First-principles data

At the r2SCAN meta-GGA level, CoPt$_{3}$Rh$_{2}$ (#11) shows a plasma frequency of 4.87 eV, a Fermi velocity v$_{F}$ (rms) of 3.68 ×10⁵ m/s, a ρ·λ of 8.93 ×10⁻¹⁶ Ω m², a lowest plasma frequency ω$_{p}$ of 4.47 eV, a largest intraband plasma frequency of 5.31 eV and a resistivity × MFP along the best axis of 7.47 ×10⁻¹⁶ Ω m².